Calculated properties

crystal & case & functional & remark & result \\
\hline
amorphous Ga-Zn oxide (Ga:Zn = 2:1) & O atom (bonded to 2 Ga and 1 Zn; to 3 Ga without the defect; 3.64 Å from the defect) at an O vacancy with one H 4.1 Å away (charge -1; as H on metal; the missing O was bonded to 2 Ga and 1 Zn; the metals nearest to the vacant site are Zn at 1.3 Å, Ga at 1.4 Å, Ga at 2.5 Å, Ga at 3.3 Å and Ga at 3.7 Å) & LAK on r²SCAN geometries & such values missed their lab check; a learned potential made the glass; metals trap two of the electrons; includes a lasting rearrangement of the glass & C_Q(¹⁷O) 4.84 MHz \\
a-InGaZnO (In:Ga:Zn = 1:4:1) & O atom (bonded to 1 In, 1 Ga and 1 Zn; 2.66 Å from the defect) at interstitial H (charge +1; as a hydroxyl; nearest metals Ga at 2.4 Å, In at 2.8 Å, Ga at 2.8 Å, Ga at 3.0 Å and In at 3.1 Å) & LAK on r²SCAN geometries & such values missed their lab check; a learned potential made the glass & C_Q(¹⁷O) -3.76 MHz \\
amorphous Ga-Zn oxide (Ga:Zn = 5:1) & O atom (of a hydroxyl; neighbours Ga at 1.89 Å (which has 4 O), Ga at 1.92 Å (4 O); H at 0.972 Å; 0.97 Å from the defect) at interstitial H (charge +1; as a hydroxyl; nearest metals Ga at 2.4 Å, Ga at 2.5 Å, Ga at 2.9 Å, Ga at 3.1 Å and Zn at 3.3 Å) & r2SCAN meta-GGA & such values missed their lab check; a learned potential made the glass & C_Q(¹⁷O) 7.18 MHz; electric field gradient asymmetry parameter 0.75 \\
a-InGaZnO (In:Ga:Zn = 3:2:1) & O atom (bonded to 1 In and 2 Ga at 1.84 to 2.12 Å), defect-free, melt-quenched sample 7 & LAK on r²SCAN geometries & such values missed their lab check; a learned potential made the glass & C_Q(¹⁷O) 4.15 MHz \\